Simulation summary

PBEsol predicts that TiIr (Pnma) has a bulk modulus of 224 GPa.
PET-OMAD-S (machine-learned potential) predicts that ordered Si$_{0.5}$Ge$_{0.5}$C (P-4m2) has a bulk modulus of 195 GPa.
N12 gives AuAlI4 (I-4) a bulk modulus of 3 GPa.
PBEsol predicts that V2Ag3Au5 (Amm2) (remark: doubtful) has a bulk modulus of 151 GPa.